We ran LDA on Cu in Fm-3m and found that its density of states within about 0.2 eV of the Fermi level is 0.288 states/eV per atom, its mean Fermi velocity is 11.17 10⁵ m/s, its shear modulus (Hill average) is 63.11 GPa, its Young's modulus (Hill average) is 170.2 GPa, its elastic constant C11 is 230.1 GPa and its elastic constant C12 is 165.3 GPa. In experiments on Cu (Fm-3m), the shear modulus is 44.1 GPa (291 K), the Young's modulus is 120 GPa (fcc), the C11 is 170 GPa (fcc, single crystal, 298 K) and the C12 is 121.4 GPa (fcc).
We ran LDA on IrPt2NiSi4 in Pm, no. 6 (-3% equibiaxial strain in (100)) and found that its density of states within about 0.2 eV of the Fermi level is 0.239 states/eV per atom, its energy relative to the unstrained cell is 27.48 meV/atom and its mean in-plane stress, positive in tension is -10.82 GPa.
When RuIr in R-3m, no. 166 is calculated with LDA, the density of states within about 0.2 eV of the Fermi level is 0.892 states/eV per atom and the mean Fermi velocity is 7.070 10⁵ m/s.
When AgCuAu in I4mm (on the lattice of AgCuIn) is calculated with MS2, the density of states within about 0.2 eV of the Fermi level is 0.302 states/eV per atom and the mean Fermi velocity is 10.64 10⁵ m/s.
We ran SCC-DFTB (tight binding) on Ag in Fm-3m, no. 225 (uniaxial strain ε = +1% along [001]) and found that its density of states within about 0.2 eV of the Fermi level is 0.337 states/eV per atom, its mean Fermi velocity is 11.66 10⁵ m/s, its energy relative to the unstrained cell is 0.061 meV/atom and its uniaxial stress, positive in tension is 0.159 GPa.
When tetragonal BaFe2As2 in I4/mmm is calculated with revPBE (remark: doubtful), the density of states within about 0.2 eV of the Fermi level is 0.656 states/eV per atom.
When YPdAlO4 in I4mm is calculated with RPBE (remark: doubtful), the density of states within about 0.2 eV of the Fermi level is 0.128 states/eV per atom.
When AgCu2Sn in P-6m2, no. 187 ((0001) in-plane biaxial strain of +1.6%, no out-of-plane cell relaxation) is calculated with r²SCAN, the density of states within about 0.2 eV of the Fermi level is 0.404 states/eV per atom, the mean Fermi velocity is 9.588 10⁵ m/s, the energy relative to the unstrained cell is 4.951 meV/atom and the mean in-plane stress, positive in tension is 2.963 GPa.
When Y2RuFeSi2 in P-4m2, no. 115 is calculated with PBEsol, the density of states within about 0.2 eV of the Fermi level is 0.833 states/eV per atom.
We ran PBE on AgZn3 in P-6m2, no. 187 (+1.2% equibiaxial strain in (0001)) (remark: doubtful) and found that its density of states within about 0.2 eV of the Fermi level is 0.224 states/eV per atom, its mean Fermi velocity is 11.77 10⁵ m/s, its energy relative to the unstrained cell is 1.152 meV/atom and its mean in-plane stress, positive in tension is 1.402 GPa.
When PtCoOSe in R3m, no. 160 (uniaxial [1-100] strain of +2.25%, laterally clamped) is calculated with PW91 (remark: doubtful), the density of states within about 0.2 eV of the Fermi level is 0.499 states/eV per atom.
When Ge2VSbTe5 in P3m1 (+1.6% biaxial strain in the (0001) plane) is calculated with r²SCAN, the density of states within about 0.2 eV of the Fermi level is 0.394 states/eV per atom, the spin polarisation near the Fermi level is 83.29 % and the largest spin moment on one atom is 2.337 μB.